{"formula": "a regular Si-Si bond near the interface of SiO2 on relaxed Si0.25Ge0.75(001)", "case": "0.7 Å into the Si0.25Ge0.75 from interface 2, total charge 0, reaction: Si-Si + HF → Si-F + H-Si", "xc": "r²SCAN + harmonic transition-state theory", "remark": "one path at one site in one model; an end point may not be fully relaxed; only H's modes are counted; no tunnelling; not checked against measurements", "hydrogen-to-deuterium isotope effect on the forward reaction rate at 125 °C": 4.5, "hydrogen-to-deuterium isotope effect on the forward reaction rate at 400 °C": 2.6, "H/D KIE for the reverse step at 125 °C": 2.2, "H/D KIE for the reverse step at 400 °C": 1.7}
{"formula": "the reaction RuO(OH)* + H* → RuO* + H2O* on Al/Ru-terminated RuAl(110)", "xc": "RPBE//rev-vdW-DF2", "remark": "the saddle is only one stage's, and another may be higher; DFT didn't follow the whole path", "activation barrier with respect to the separately adsorbed reactants [eV]": 1.68}